{"compound": "AgCuAl4", "space_group": "P3m1", "system": "(11-20) surface, 4.2 Å film", "method": "r2SCAN meta-GGA", "remark": "doubtful: the cells may differ in a second way, such as a distortion that only some of them made, so their differences needn't come from the stated change", "work function Φ [eV]": 4.27}